C4 Ta3 Ti1 (Pm-3m, No. 221) by PBEsol + spin-orbit coupling => superconducting pairing gap 0.78 meV, relative spread of SC gap values 32 %, London magnetic penetration depth 35 nm, superconducting coherence length 140 nm, electronic heat capacity coefficient renormalised by electron-phonon coupling 9.4 mJ/(K² mol of formula units), density of states at the Fermi level for both spins 0.31 per eV per atom
Ru3 W1 (P6₃/mmc, No. 194) by PBEsol + spin-orbit coupling => superconducting pairing gap 0.91 meV, relative spread of SC gap values 44 %, London magnetic penetration depth 47 nm, superconducting coherence length 51 nm, electronic heat capacity coefficient renormalised by electron-phonon coupling 18 mJ/(K² mol of formula units), density of states at the Fermi level for both spins 1.10 per eV per atom
A15 V₃Sb by PBEsol + spin-orbit coupling => superconducting pairing gap 0.031 meV, London magnetic penetration depth 110 nm, superconducting coherence length 1100 nm, electronic heat capacity coefficient renormalised by electron-phonon coupling 5.8 mJ/(K² mol of formula units), density of states at the Fermi level for both spins 0.45 per eV per atom, plasma energy ħω_p 2.0 eV
Pt2Mo-type VNi₂ (Immm, No. 71) by r2SCAN => superconducting pairing gap 0.040 meV, London magnetic penetration depth 43 nm, superconducting coherence length 1500 nm, electronic heat capacity coefficient renormalised by electron-phonon coupling 7.9 mJ/(K² mol of formula units), density of states at the Fermi level for both spins 0.81 per eV per atom, plasma energy ħω_p 5.4 eV